Calculated properties

At the PBE0-D3(BJ)//ωB97X-D3(BJ) level, the gas-phase dissociative electron attachment e⁻ + BH2(NEt2) → BH(NEt2)⁻ + H (remark: not checked against measurements) shows a thermodynamic threshold energy at 0 K of 4.54 eV. At the HSE06 + Boltzmann transport with a constant mean free path level, LuPdGa2 in Cmcm, No. 63 (r2SCAN structure, axes a < c < b) (remark: the same calculation in r2SCAN missed its lab check) shows an apparent charge-carrier density from the modulus of the mean Hall constant at 295 K of 1.58 ×10²² cm⁻³ and a Hall-effect mobility at 295 K per nm of carrier mean free path of 2.59 cm² V⁻¹ s⁻¹. At the HISS level, an interstitial N2 molecule in amorphous In-Zn oxide (In:Zn = 1:1) (Fermi level at the conduction band minimum, against N2 gas) (remark: a learned potential made the glass; not checked against measurements; without dispersion) shows a SD of E_f over sites next to voids (q = 0) of 0.62 eV. According to optB88-vdW, carbon in P6_3/mmc, No. 194 (graphitic structure, in tension along [0001], other stresses relaxed) has a true tensile stress at 11.9% strain of 2.26 GPa, a true tensile stress at 12.5% strain of 2.29 GPa, a true tensile stress at 13.1% strain of 2.31 GPa, a true tensile stress at 13.8% strain of 2.34 GPa, a true tensile stress at 15% strain of 2.36 GPa and a true tensile stress at 17.5% strain of 2.36 GPa. At the GGA-PBEsol level, wz-GaN with a cation-site Y concentration of 16.7% (stress-free, one quasi-random Ga40Y8N48 cell, uniform polarization reversal through the layered hexagonal structure) (remark: the same calculation in r2SCAN+rVV10 missed its lab check; real films switch at far lower fields) shows an intrinsic coercive field from the maximum slope of the switching path, forward of 29.0 MV/cm and an ideal coercive field from the steepest point of the switching energy profile, backward of 29.0 MV/cm. At the harmonic transition-state theory on RPBE//rev-vdW-DF2 level, the surface reaction MoF(ads) → Mo(ads) + F(ads) on Si-terminated t-MoSi2(112), t = tetragonal shows a lg(k_fwd/s⁻¹) at 200 °C of 4.7, a lg(k_fwd/s⁻¹) at 300 °C of 6.0, a lg(k_fwd/s⁻¹) at 400 °C of 6.9 and a log₁₀(k_−1/s⁻¹), reverse step, per site with θ = 1 for each reacting adsorbate, T = 300 °C of 7.3. At the rev-vdW-DF2 level, the reaction Ta(CO)4* → Ta(CO)3* + CO* on Al-terminated Al3Ta(110) (remark: this method puts whole depositions too far uphill) shows a ΔE of reaction with adsorbates at infinite separation of 0.18 eV. At the HSE06-D3(BJ)//r2SCAN+rVV10 level, the reaction Mo(CO)6 → MoC6O6(NH2)* (in which the surface's Si-N bond parts, with what it took from the surface in brackets) at a full inhibitor layer of butanoic acid (bound by nPrCOOH + NH2* → C4H7O2* + NH3; 4.3 per nm²), less one molecule per cell, on amorphous Si3N4 with 4.3 NH2 and 4.3 NH per nm² (1.16 nm² cell) (remark: not checked against measurements; its edge-sharing tetrahedra may be unusually reactive; one patch of a glass that a learned potential made; the slab has a lower form) shows a transition-state energy relative to the separated reactants of 1.21 eV, an activation barrier from the adsorbed state of 1.87 eV, a ΔE‡ shift of the TS level by the inhibitor (inhibited − uninhibited, best site on each) of 0.33 eV and a reaction energy before product desorption, relative to the separated reactants of -0.35 eV. At the binary-encounter-Bethe (BEB) theory on Hartree-Fock orbitals with an ωB97M-V threshold level, gaseous AuH (name: gold monohydride) (remark: not checked against measurements; Hartree-Fock's electronic state may differ from DFT's) shows a total electron-impact ionization cross section at 10 eV of 0.00901 Å², a total electron-impact ionization cross section at 12 eV of 0.301 Å², a total electron-impact ionization cross section at 15 eV of 1.09 Å², a total electron-impact ionization cross section at 20 eV of 2.63 Å², a total electron-impact ionization cross section at 30 eV of 4.58 Å² and a total electron-impact ionization cross section at 50 eV of 6.05 Å². At the r2SCAN+rVV10 level, HexSH adsorbed on bare θ-TaN(0001), ending in Ta (coverage 1.12 per nm², intact) (remark: this method missed its lab check; the surface is metastable, as it has a lower form; at best metastable, as a reacted form is lower in r2SCAN+rVV10) shows an adsorption energy (negative if bound) of -2.79 eV. According to HSE06 on r2SCAN geometries, an In atom (bonded to 5 O and 1 H; to 6 O without the defect; 2.18 Å from the defect) at an O vacancy holding one H (charge +1; as H on metal; the missing O was bonded to 3 In; nearest metals In at 2.0 Å, In at 2.2 Å, In at 2.5 Å, In at 3.2 Å and In at 3.7 Å) in amorphous-phase In2O3 (remark: such values missed their lab check, which had only other elements; a learned potential made the glass) has a ¹¹⁵In quadrupole coupling C_Q (eQV_zz/h) of -181 MHz. According to PBEsol on r2SCAN geometries, the model's 2 O atoms bonded to two Hf in the amorphous HfO2 in a stack of amorphous HfO2 between TaN(001) electrodes with 4.8 more O per nm² (remark: atoms' shifts narrowly missed their lab check; one small model of the interface; the stack has a lower, rebuilt form; the shift's zero is unsure by a few tenths of an eV) has an average initial-state O 1s chemical shift referenced to the mean peak position in amorphous HfO2 between 3 and 5.5 Å from the metal of -0.25 eV, a lower end of the range of initial-state O 1s XPS shifts relative to the mean line 3 to 5.5 Å away from the metal in amorphous HfO2 of -0.39 eV and a maximum initial-state contribution to the O 1s binding-energy shift, measured from the mean line 3 to 5.5 Å into the amorphous HfO2 from the metal of -0.11 eV. According to ωB97M-V/SMD//B3LYP-D4, the intermediate in the aqueous cleavage of the Hf-N bond of Hf(OH)3-NHHf(OH)3 (a cluster model of the oxidised surface of a nitride of Hf) by H3PO4 (3 further explicit waters, etchant at 1 mol/L, a path on which the metal first binds the new group; at this point: with the bond whole and a new group other than water on the metal) has a Hf–N(leaving group) Wiberg bond index of 0.48, a q_IAO(central Hf) of 1.71 e and an IAO-derived partial atomic charge on the N being displaced of -0.96 e. According to PBEsol + Boltzmann transport with a constant mean free path, HfRhGe in P-62m (r2SCAN structure) (remark: the same calculation in r2SCAN missed its lab check) has an apparent charge-carrier density from the modulus of the mean Hall constant at 295 K of 2.69 ×10²² cm⁻³ and a Hall-effect mobility at 295 K per nm of carrier mean free path of 1.29 cm² V⁻¹ s⁻¹. According to r2SCAN-D4//ωB97X-D3(BJ), gaseous AlH(NMe2)2 (name: bis(dimethylamido)hydridoaluminium) (remark: not checked against measurements) has an IP_ad of 7.37 eV. According to r2SCAN+rVV10//rev-vdW-DF2, CH3C(C)CHC(C)CH* → CH3C(C)CHC(C)C* + H* on Ru(0001) (remark: the same calculation in rev-vdW-DF2 missed its lab check) has an activation energy from the adsorbed reactant of 0.58 eV. At the PBEsol on r2SCAN+rVV10 geometries level, a free-standing (010) film of 10 cation layers cut from β (C2/m) Ga2O3 (indexed on a 12.2 × 3.0 × 5.8 Å cell, with 4 H2O taken up on each face per 69 Å² cell) (remark: the same calculation in r2SCAN+rVV10 missed its lab check) shows a surface energy per unit area (mean of both faces, relative to the crystal and free H2O at 0 K) of -0.04 J m⁻² and an energy of adsorption on the initially bare film, per H2O (negative when energetically favoured) of -1.512 eV. At the ωB97M-V//ωB97X-D3(BJ) level, the gas-phase dissociation MeN=CH2 → CH3NCH + H (parent molecule: N-methylmethanimine) (remark: not checked against measurements) shows a bond dissociation energy at 0 K of 4.10 eV. According to r2SCAN+rVV10, a PbTiO3(001) thin-film capacitor (polar tetragonal P4mm phase) with TiN(001) electrodes at zero bias (short circuit) (17 cation planes thick, ending in TiO2, rock-salt TiN strained to fit the film, abrupt single-domain model) (remark: the same calculation in HSE06 missed its lab check; the electrode is strained by up to 8.1%; sensitive to the k-mesh; carriers spilled into the film in r2SCAN+rVV10, so barriers and fields reflect a pinned band edge, not the interface) has an electron barrier Φe at the interface with negative bound polarization charge of -0.02 eV, a φBn at the interface where P points from the film into the electrode of -0.41 eV, a p-type SBH (polarization away from the interface) of 1.96 eV and a depth of the valence-band maximum below the electrode Fermi level (P toward the interface) of 2.35 eV. According to transition-state theory on r2SCAN+rVV10, the reaction SiH2Cl2(g) → SiH2Cl* + Cl* (dissociative adsorption) at the two atoms of one dimer (bare Si and bare Si) on H-precovered Si(001)-(2×1), reaction site excepted, with one Ga atom in the subsurface directly under the site (2.36 nm² cell) (remark: this method missed its lab check on barriers) has a log10 of the rate coefficient in s⁻¹ for crossing the barrier out of the adsorbed state at 800 °C of 10.1 and a log10 of the rate coefficient in s⁻¹ for crossing the barrier out of the adsorbed state at 1000 °C of 10.4. According to PBEsol + Boltzmann transport, O/NiSi(010), MnP-type substrate, O coverage of 4.4 atoms/nm² after random deposition and anneal (mean of 2 samples, 114 Å² surface cell) (remark: the same calculation in r2SCAN missed its lab check on pure metals) has a surface diffuseness 1 − p (0 = fully specular) of 0.870, a resistivity increase due to surface scattering times film thickness, per surface, for thick films, averaged over the direction of current flow of 18.91 μΩ cm nm, a resistivity size-effect coefficient per surface, Δρ × t, thick-film limit, transport along [100] of 14.74 μΩ cm nm and a resistivity size-effect coefficient per surface, Δρ × t, thick-film limit, transport along [001] of 23.08 μΩ cm nm. At the rev-vdW-DF2 level, the reaction Cu(acac)* + H* → Cu* + Hacac* on Cu(111) (Hacac: acetylacetone (enol), acac: acetylacetonate) (remark: this method missed its lab check; the saddle is only one stage's, and another may be higher; DFT didn't follow the whole path) shows an activation energy Ea (reference: reactants adsorbed separately) of 0.97 eV. According to transition-state theory on optB88-vdW//r2SCAN+rVV10 (no better than guessing on published processes), the initial uptake of tricarbonyl(trimethylenemethane)ruthenium after the inhibitor (dimethylamino)trimethylsilane (100 Pa; a full layer wherever it stays) on bare Ru(0001) versus 4H-SiC(0001), with one OH on each top Si atom (precursor at 10 Pa) (remark: r2SCAN+rVV10 missed its lab check on sticking probabilities; first steps on ideal surfaces, not a film's selectivity; this approach missed its lab check on selectivity; uptake on Ru(0001) is rough; uptake on hydroxylated SiC may be too high) has a log₁₀(r(Ru(0001))/r(hydroxylated SiC)), T = 150 °C of 4.4, a log₁₀(r(Ru(0001))/r(hydroxylated SiC)), T = 250 °C of 3.2 and a log₁₀(r(Ru(0001))/r(hydroxylated SiC)), T = 350 °C of 2.4. At the rev-vdW-DF2 level, the band of the antisymmetric Si-H stretch of SiH3 bonded to Si (2 modes per cell) at the reacting site after the step SiH4(g) → SiH3* + H* (at two neighbouring top atoms (bare Si and bare Si)) on Si(111) slab with H atoms on the remaining surface sites (1.2 nm² cell) (remark: not checked against measurements; the product may have lower forms) shows an out-of-plane IR intensity per cell of 0.1 km/mol.